Computed values

[DFT (PBE)] InTe, two-dimensional structure: lowest optical phonon at the zone centre (negative if imaginary) = 25.71 cm⁻¹